C17H13NO3 (P-1)
functional: r²SCAN+rVV10
nitrogen electric field gradient (Vzz): -8.69 ×10²¹ V/m²
N-site field-gradient asymmetry parameter: 0.01
abs(CQ) for N: 4.30 MHz
highest NQR transition frequency for N: 3.23 MHz

Ca2La4Sb3O2 (I4/mmm)
functional: r²SCAN+rVV10
real part of the dielectric function at 633 nm: 5.8
imaginary permittivity ε″ at 633 nm: 3.6

Y3Cu4Al2 (C2/m)
functional: DFT (r2SCAN)
formation energy from the elements: -0.37 eV per atom

ordered Li2Se0.8S0.2 (R-3m)
functional: r²SCAN + spin-orbit coupling
magnitude of the valence-band spin splitting: 0.00 meV
linear spin-splitting coefficient for holes: 0.00 eV Å
spin splitting ΔCB: 0.00 meV
k-linear conduction-band spin-splitting coefficient: 0.00 eV Å

CaYAgIn (F-43m)
functional: DFT (r2SCAN)
occupation n_4d per Y atom: 2.1
occupied Y 4d band centre relative to EF: -1.71 eV
occupation n_4d per Ag atom: 9.8
occupied Ag 4d band centre relative to EF: -4.82 eV
occupation n_5s per In atom: 1.4
occupied In 5s band centre relative to EF: -5.53 eV

HfTa2Ru3 (P4/mmm)
functional: DFT (r2SCAN)
real part of the dielectric function at 633 nm: 12
imaginary permittivity ε″ at 633 nm: 15

double perovskite barium manganese tungstate
functional: r²SCAN+U
mean combined spin moment of each Mn atom and the polarization it induces: 5 μ_B

Y8IrCu2 (C2/m)
functional: DFT (r2SCAN)
average net Bader charge per Y atom: 1.12 e
average net Bader charge per Ir atom: -3.66 e
average net Bader charge per Cu atom: -2.63 e

C10H10Cl2N2O (P-1)
functional: r²SCAN+rVV10
energy separation ΔE to the next valence band: 0.18 eV

CaIr2Ga2 (I4/mmm)
functional: DFT (r2SCAN)
B0: 119 GPa

Cs4Zn2PbSn (Amm2)
functional: DFT (r2SCAN)
m*_DOS (electrons): 1.0 m₀
effective conduction band density of states (300 K): 2.5e+19 cm⁻³
gap to the next-higher conduction band: 0.01 eV
mh*: 1.4 m₀
density of states effective mass of holes: 1.6 m₀
hole effective density of states (Nv) at 300 K: 5e+19 cm⁻³

cubic perovskite cesium strontium chloride
functional: r²SCAN+rVV10
average net Bader charge per Cs atom: 0.90 e
average net Bader charge per Sr atom: 1.61 e
average net Bader charge per Cl atom: -0.84 e